{"formula": "CuAl5S8", "sg": "P-42m, no. 111", "xc": "an optimally tuned hybrid (PBE-based)", "optimally tuned short-range exact-exchange fraction [%]": 26.4, "second central moment of the Wannier function used in the tuning procedure [Å²]": 0.67}
{"formula": "LuGaO3", "sg": "P63cm, no. 185", "measured": "LuGaO3 (phase not stated): density 8.8 g/cm³", "xc": "r2SCANh", "calculated min. direct gap [eV]": 4.37, "calculated band-gap energy (incl. SOC) [eV]": 4.31, "theoretical density [g/cm3]": 8.28, "formation energy with respect to competing phases [meV per atom]": 16}